Simulation summary

Li4Rh2HgSi (R3m) was studied in LDA, where its density of states within about 0.2 eV of the Fermi energy equals 0.383 states/eV per atom.
Within MS2, SrSc2NbO6 (R32) is found to have a density of states within about 0.2 eV of the Fermi energy of 0.366 states/eV per atom.
Within optB88-vdW, monoclinic SnWSe4 (P2/m, #10) (pressurized to 1 GPa) is found to have a density of states within about 0.2 eV of the Fermi energy of 0.349 states/eV per atom.
B2 AlNi (Pm-3m, #221) (biaxial ε_∥ = +1.5%, (111) plane) was studied in PBE, where its density of states within about 0.2 eV of the Fermi energy equals 0.433 states/eV per atom, its average Fermi velocity equals 7.151 10⁵ m/s, its E(ε) − E(0) equals 5.717 meV atom⁻¹ and its half-trace of the in-plane stress tensor (compression negative) equals 5.030 GPa.
Within PBE, rhombohedral MgCo4O5 (R3m, #160) (remark: doubtful) is found to have a density of states within about 0.2 eV of the Fermi energy of 0.749 states/eV per atom and a spin polarisation in the vicinity of the Fermi level of -50.92 %.
Zr3Mo3GaSn (R3) (at 3 GPa) was studied in RPBE, where its density of states within about 0.2 eV of the Fermi energy equals 1.095 states/eV per atom.
RuNiAl2 (Cmmm) (+2% uniaxial strain along [100]) was studied in PBEsol, where its density of states within about 0.2 eV of the Fermi energy equals 0.245 states/eV per atom, its E(ε) − E(0) equals 3.754 meV atom⁻¹ and its tension-positive uniaxial stress equals 4.829 GPa.
orthorhombic nickel germanide (Pnma, #62) (biaxial ε_∥ = -1.2%, (001) plane) was studied in PBE, where its density of states within about 0.2 eV of the Fermi energy equals 0.357 states/eV per atom, its E(ε) − E(0) equals 2.526 meV atom⁻¹ and its half-trace of the in-plane stress tensor (compression negative) equals -2.372 GPa.